DFT results

Task: estimate the r2SCAN+rVV10 result for Au1 Cl5 Cs6 (C2/m).
Answer: E above hull 53 meV atom⁻¹, energy of cohesion 3.21 eV per atom, calculated density 3.85 g/cm^3 and ΔE_f with SOC -1.941 eV per atom

Q: What does r2SCAN+rVV10 shifted to the HSE06 gap give for C16H18ClNO2 (P21)?
A: The refractive index n (λ → ∞) is 1.72, the ion-clamped dielectric constant is 2.97, the RI at 589 nm is 1.76, the long-wavelength birefringence is 0.223, the birefringence Δn at 589 nm is 0.246 and the Abbe number (ν_d) is 29.

Q: What does r²SCAN give for Mg2Ni4Ga3 (Cmce)?
A: The ε_2^inter(0.5 eV) is 117, the ε_2^inter(0.75 eV) is 67, the ε_2^inter(1 eV) is 43, the ε_2^inter(1.25 eV) is 27, the ε_2^inter(1.5 eV) is 20 and the ε_2^inter(2 eV) is 13.

Q: What does r²SCAN give for delafossite AgScO2?
A: The average QTAIM atomic volume of Ag is 20.2 Å3, the average QTAIM atomic volume of Sc is 8.4 Å3 and the average QTAIM atomic volume of O is 13.3 Å3.

Task: estimate the r²SCAN result for Sr2Al3 (Fdd2).
Answer: (ρλ)_max (worst transport axis) 44.1 ×10⁻¹⁶ Ω m²

Task: estimate the r²SCAN result for V4NiRu5 (P4/mmm).
Answer: Drude plasma frequency 3.33 eV, Fermi velocity v_F (rms) 2.65 ×10⁵ m/s, ρλ 13.2 ×10⁻¹⁶ Ω m², lowest plasma frequency ω_p 2.35 eV, highest plasma frequency ω_p in any direction 3.73 eV and ρλ product along the best axis 10.5 ×10⁻¹⁶ Ω m²

Task: estimate the r2SCAN+rVV10 result for C8H17N5O5Zn (C2).
Answer: electron effective mass 17.00 m₀

Q: What does r²SCAN give for Al8 Fe2 La1 (Pbam)?
A: The mean atomic volume is 16.6 Å^3/atom.

Q: What does r2SCAN+rVV10 give for C10H10Cl6N2Os (Ibam)?
A: The magnetic moment is 0.00 Bohr magnetons per atom.

Q: What does HSE06 give for Au2 I4 Zn1 (I-42m)?
A: The computed E_g^dir is 2.07 eV, the computed band gap with SOC is 1.81 eV and the computed direct band gap with SOC is 1.81 eV.

Task: estimate the r²SCAN result for PdCu4Al2 (I4/mmm).
Answer: (ρλ)_max (worst transport axis) 10.2 ×10⁻¹⁶ Ω m²

Q: What does r2SCAN+rVV10 give for Br12 Ge3 In1 Rb4 (Im-3m)?
A: The Fermi-level density of states is 0.095 per eV per atom.

Task: estimate the r²SCAN result for Ag1 Ba8 Pd2 Rh1 (P2/m).
Answer: average QTAIM atomic volume of Ba 43.2 Å3, average QTAIM atomic volume of Rh 47.8 Å3, average QTAIM atomic volume of Pd 48.6 Å3 and average QTAIM atomic volume of Ag 54.2 Å3

Task: estimate the r2SCAN+rVV10 result for BaPd2SnBi (P21/m).
Answer: mean atomic volume 25.1 Å^3/atom

Q: What does r²SCAN give for LaCu2 (P6/mmm)?
A: The occupation n_5d per La atom is 2.4, the band center ε_5d − E_F of occupied La states is -2.25 eV, the occupation n_4f per La atom is 0.2, the band center ε_4f − E_F of occupied La states is -1.89 eV, the occupation n_3d per Cu atom is 9.7 and the band center ε_3d − E_F of occupied Cu states is -3.19 eV.

Q: What does r²SCAN give for La2CoPd3Ge4 (P4mm)?
A: The average QTAIM atomic volume of La is 21.1 Å3, the average QTAIM atomic volume of Co is 14.6 Å3, the average QTAIM atomic volume of Pd is 19.7 Å3 and the average QTAIM atomic volume of Ge is 17.7 Å3.

Task: estimate the r2SCAN+U shifted to the HSE06 gap result for Li2 Ni1 O8 Sn3 (R-3m).
Answer: ordinary index n_o at 589 nm (E ⊥ c) 1.89 and refractive index for 589 nm light polarised parallel to the c-axis 1.87

Task: estimate the r2SCAN+rVV10 result for Bi2 P1 Te1 Y4 (P2/m).
Answer: Drude plasma frequency 3.40 eV, Fermi velocity v_F (rms) 6.87 ×10⁵ m/s, ρλ 29.5 ×10⁻¹⁶ Ω m², lowest plasma frequency ω_p 3.28 eV, highest plasma frequency ω_p in any direction 3.47 eV and ρλ product along the best axis 28.5 ×10⁻¹⁶ Ω m²

Task: estimate the r2SCAN+U result for Co1 F5 Li2 (C2/c).
Answer: distance between the nearest cobalt and fluorine atoms 1.84 Å and distance between the nearest lithium and fluorine atoms 1.90 Å

Q: What does r²SCAN give for AgMgPt2O6 (Cmmm)?
A: The formation energy per atom is -0.99 eV per atom.

Q: What does r2SCAN+rVV10 give for CaLaRh (R-3m)?
A: The L* (CIELAB colour) is 75, the CIELAB a* (+ red, − green) is 0.00, the CIE b* is 1 and the chroma in the CIE L*a*b* colour space is 1.

Task: estimate the r²SCAN result for Fe15 Mn1 (Pm-3m).
Answer: electric field gradient V_zz at Mn 0.00 ×10²¹ V/m²

Task: estimate the r²SCAN result for Cu5 Ir1 Y6 (Cmmm).
Answer: D(E_F) with spin-orbit interaction 0.63 per eV per atom and E_coh (SOC) 4.55 eV per atom

Task: estimate the r²SCAN result for N1 Pt1 Rh1 Sr2 (P4/mmm).
Answer: L* (CIELAB colour) 77, CIELAB a* (+ red, − green) -3, CIE b* 1 and chroma in the CIE L*a*b* colour space 3